DFT results

Zn$_3$Ge$_3$As$_4$F$_4$ [Imm2, orthorhombic] by DFT-PBE => mass density 4.424 g/cm3, nearest-neighbor distance averaged over all atoms 2.169 Å, lattice parameter a 7.898 Å, length of lattice vector b 7.975 Å, c 9.412 Å, average As-site bond length (4 nearest neighbors) 2.551 Å
B$_5$P$_3$AsSb [R3m, rhombohedral] by DFT (r2SCAN) => mass density 4.285 g/cm3, nearest-neighbor distance averaged over all atoms 1.999 Å, lattice parameter a 3.350 Å, c 41.11 Å, average B-site bond length (4 nearest neighbors) 2.055 Å
CuTi [Cmcm, orthorhombic] by DFT-PBEsol => mass density 6.707 g/cm3, nearest-neighbor distance averaged over all atoms 2.556 Å, lattice parameter a 2.556 Å, length of lattice vector b 10.14 Å, c 4.259 Å, average Ti-site bond length (13 nearest neighbors) 2.772 Å [lab value: CuTi (amorphous): density 6.25 g/cm³]
GeZr$_2$O$_6$ [C222, orthorhombic] by DFT-PBE => mass density 2.853 g/cm3, nearest-neighbor distance averaged over all atoms 1.849 Å, lattice parameter a 6.104 Å, length of lattice vector b 10.18 Å, c 6.578 Å, average Zr-site bond length (4 nearest neighbors) 1.963 Å
Sc$_3$PbC [Pm$\bar{3}$m, cubic], ε$_{biax}$ = -0.75% in the (001) plane by DFT-PBE => mass density 6.275 g/cm3, nearest-neighbor distance averaged over all atoms 2.455 Å, shortest Sc–neighbor distance in the first coordination shell 2.263 Å, maximum first-shell Sc–neighbour separation r$_{max}$ 2.287 Å, out-of-plane strain ε$_⊥$ for the (001) orientation 0.296 %
In$_5$As$_3$Sb$_2$ [Imm2, orthorhombic] by DFT-PBE => mass density 5.368 g/cm3, nearest-neighbor distance averaged over all atoms 2.714 Å, lattice parameter a 4.508 Å, length of lattice vector b 22.55 Å, c 6.345 Å, average In-site bond length (4 nearest neighbors) 2.759 Å
GaAs, ε$_{biax}$ = +3% in the (001) plane by DFT-PBEsol => mass density 5.133 g/cm3, nearest-neighbor distance averaged over all atoms 2.479 Å, shortest As–neighbor distance in the first coordination shell 2.479 Å, maximum first-shell As–neighbour separation r$_{max}$ 2.479 Å, out-of-plane strain ε$_⊥$ for the (001) orientation -2.738 % [lab value: unstrained GaAs (zincblende, F-43m): density 5.32 g/cm³ (300 K)]
Hf2GeO6 [Immm] by DFT-PBE => mass density 9.273 g/cm3, nearest-neighbor distance averaged over all atoms 2.138 Å, lattice parameter a 3.521 Å, length of lattice vector b 5.012 Å, c 10.67 Å, average Ge-site bond length (8 nearest neighbors) 2.128 Å
Cu$_8$ZnCdO$_{10}$ [R$\bar{3}$m, rhombohedral] by DFT-PBE => mass density 7.008 g/cm3, nearest-neighbor distance averaged over all atoms 2.140 Å, lattice parameter a 3.045 Å, c 74.89 Å, average Cu-site bond length (6 nearest neighbors) 2.133 Å
NbReS$_2$Se$_2$ [P3m1, trigonal] by PBE+D3(BJ) => mass density 7.315 g/cm3, nearest-neighbor distance averaged over all atoms 2.467 Å, lattice parameter a 3.320 Å, c 11.92 Å, average Nb-site bond length (6 nearest neighbors) 2.519 Å
Sn$_3$C$_2$Ge [P6$_3$mc, hexagonal] by rev-vdW-DF2 => mass density 6.232 g/cm3, nearest-neighbor distance averaged over all atoms 2.281 Å, lattice parameter a 3.797 Å, c 19.33 Å, mean first-shell distance at the Sn site 2.270 Å
MoW$_4$Ge$_3$Si$_7$ [Cm, monoclinic] by DFT-PBEsol => mass density 9.992 g/cm3, nearest-neighbor distance averaged over all atoms 2.599 Å, lattice parameter a 19.93 Å, length of lattice vector b 4.573 Å, c 4.572 Å, cell angle beta (conventional cell) 96.58 degrees
IrIn$_6$Si$_2$O$_8$ [Fm$\bar{3}$m, cubic], ε$_{biax}$ = -2.4% in the (001) plane by DFT-PBE => mass density 6.900 g/cm3, nearest-neighbor distance averaged over all atoms 1.981 Å, shortest In–neighbor distance in the first coordination shell 2.369 Å, maximum first-shell In–neighbour separation r$_{max}$ 2.553 Å, out-of-plane strain ε$_⊥$ for the (001) orientation 3.124 %
InGa$_2$N$_2$As [P3m1, trigonal] by DFT-PBEsol => mass density 6.112 g/cm3, nearest-neighbor distance averaged over all atoms 2.041 Å, lattice parameter a 3.555 Å, c 8.867 Å, average N-site bond length (4 nearest neighbors) 2.094 Å
GeSiO4 [Cmmm] by DFT-PBE => mass density 5.141 g/cm3, nearest-neighbor distance averaged over all atoms 1.823 Å, lattice parameter a 6.126 Å, length of lattice vector b 6.202 Å, c 2.801 Å, average Ge-site bond length (6 nearest neighbors) 1.900 Å
Zn$_2$SSe [I2$_1$2$_1$2$_1$, orthorhombic] by DFT-PBEsol => mass density 4.835 g/cm3, nearest-neighbor distance averaged over all atoms 2.353 Å, lattice parameter a 5.498 Å, length of lattice vector b 5.498 Å, c 21.97 Å
IrCo$_3$ [Pm$\bar{3}$m, cubic] by DFT-PBEsol (remark: doubtful) => mass density 13.44 g/cm3, nearest-neighbor distance averaged over all atoms 2.526 Å, average Ir-site bond length (12 nearest neighbors) 2.526 Å
Ag$_3$Pd$_3$Sb$_2$ [I$\bar{4}$m2, tetragonal] by DFT-PBEsol => mass density 10.74 g/cm3, nearest-neighbor distance averaged over all atoms 2.826 Å, lattice parameter a 3.995 Å, c 17.17 Å, average Ag-site bond length (12 nearest neighbors) 2.905 Å
Zn$_5$S$_3$Se$_2$ [I$\bar{4}$m2, tetragonal] by DFT (r2SCAN) => mass density 4.646 g/cm3, nearest-neighbor distance averaged over all atoms 2.372 Å, lattice parameter a 3.889 Å, c 27.46 Å, average Zn-site bond length (4 nearest neighbors) 2.381 Å
Mg$_2$SbSe$_2$ [P6$_3$/mmc, hexagonal] by r²SCAN+D3(BJ) => mass density 4.380 g/cm3, nearest-neighbor distance averaged over all atoms 2.644 Å, lattice parameter a 4.107 Å, c 17.05 Å, average Se-site bond length (3 nearest neighbors) 2.519 Å
Ba$_2$CaPb$_3$O$_9$ [P$\bar{3}$m1, trigonal] by DFT (r2SCAN) => mass density 7.740 g/cm3, nearest-neighbor distance averaged over all atoms 2.290 Å, lattice parameter a 6.030 Å, c 7.360 Å, average Pb-site bond length (6 nearest neighbors) 2.131 Å
NbNi$_9$Zn$_2$ [P4/mmm, tetragonal] by DFT-PBEsol => mass density 9.264 g/cm3, nearest-neighbor distance averaged over all atoms 2.492 Å, lattice parameter a 3.573 Å, c 10.56 Å, average Zn-site bond length (12 nearest neighbors) 2.504 Å
ReSeTe [R3m, rhombohedral] by PBE+D3(BJ) => mass density 10.21 g/cm3, nearest-neighbor distance averaged over all atoms 2.581 Å, lattice parameter a 3.300 Å, c 20.32 Å, average Re-site bond length (6 nearest neighbors) 2.623 Å
Ga$_3$AlAs$_4$ [Pmm2, orthorhombic] by DFT-PBEsol => mass density 4.884 g/cm3, nearest-neighbor distance averaged over all atoms 2.453 Å, lattice parameter a 4.011 Å, length of lattice vector b 8.027 Å, c 5.659 Å, average As-site bond length (4 nearest neighbors) 2.455 Å
CsCl-type LiAu, ε$_{biax}$ = +1% in the (111) plane by DFT (r2SCAN) => mass density 11.44 g/cm3, out-of-plane strain ε$_⊥$ for the (111) orientation -0.568 %
GaInSb$_2$ [F$\bar{4}$3m, cubic] by DFT-PBEsol => mass density 5.622 g/cm3, nearest-neighbor distance averaged over all atoms 2.705 Å, lattice parameter a 12.65 Å
perovskite KNiF$_3$ [Pm$\bar{3}$m, cubic] by DFT-PBEsol (remark: doubtful) => mass density 4.171 g/cm3, nearest-neighbor distance averaged over all atoms 2.139 Å, lattice parameter a 3.950 Å, average Ni-site bond length (6 nearest neighbors) 1.975 Å [lab value: density 3.99 g/cm³ (perovskite), a = 4.013 Å (perovskite, cubic perovskite cell)]
In$_2$AlP$_3$ [P3m1, trigonal] by DFT (r2SCAN) => mass density 4.048 g/cm3, nearest-neighbor distance averaged over all atoms 2.455 Å, lattice parameter a 4.071 Å, c 9.991 Å, average P-site bond length (4 nearest neighbors) 2.496 Å
W2MoSnS8 [P-6m2] by PBE+D3(BJ) => mass density 6.303 g/cm3, nearest-neighbor distance averaged over all atoms 2.449 Å, lattice parameter a 3.257 Å, c 24.06 Å, average Sn-site bond length (6 nearest neighbors) 2.513 Å
GeTiO$_4$ [Pmmm, orthorhombic] by DFT-PBEsol => mass density 5.166 g/cm3, nearest-neighbor distance averaged over all atoms 1.909 Å, lattice parameter a 2.900 Å, length of lattice vector b 6.392 Å, c 6.399 Å, average Ti-site bond length (6 nearest neighbors) 1.937 Å
hexagonal Rb$_3$Sb by DFT (r2SCAN) => mass density 3.175 g/cm3, nearest-neighbor distance averaged over all atoms 3.713 Å, lattice parameter a 6.370 Å, c 11.26 Å, mean first-shell distance at the Rb site 4.037 Å [lab value: a = 6.29, c = 11.17 Å (Na3As type); Rb3Sb (cubic): density 3.64 g/cm³ (X-ray density)]
A15 V$_3$Si [Pm$\bar{3}$n, cubic], ε$_{biax}$ = +0.5% in the (001) plane by DFT-PBEsol => mass density 5.950 g/cm3, nearest-neighbor distance averaged over all atoms 2.380 Å, shortest V–neighbor distance in the first coordination shell 2.307 Å, maximum first-shell V–neighbour separation r$_{max}$ 2.863 Å, out-of-plane strain ε$_⊥$ for the (001) orientation -0.659 % [lab value: unstrained V3Si (cubic, Pm-3n): density 5.74 g/cm³]